YB2C in Pbam, (010)-oriented surface, film thickness 3.4 Å | HSE (remark: doubtful) | work function 2.65 eV
Mg5Cu in P-62m, (10-10)-oriented surface, film thickness 4.6 Å | GGA-PBEsol | work function 3.52 eV
WSi in P4/nmm, (100)-oriented surface, film thickness 11.0 Å | GGA-PBEsol | work function 4.45 eV
PdAu2Al6 in Immm, (100)-oriented surface, film thickness 6.3 Å | r2SCAN+SOC | work function 4.66 eV
FeRh2In in Fm-3m, (110)-oriented surface, film thickness 8.7 Å | vdW-DF-cx | work function 4.44 eV
Sc3Au2Ga4 in C2/m, (001) surface, 14.6 Å film | rev-vdW-DF2 | work function 4.28 eV
Mg3La3Pt2Pd in P-62m, (10-10)-oriented surface, film thickness 6.6 Å | HSEsol | work function 2.75 eV
HfMo2Ga2 in P4/mbm, (100)-oriented surface, film thickness 10.3 Å | vdW-DF3-opt1 | work function 4.53 eV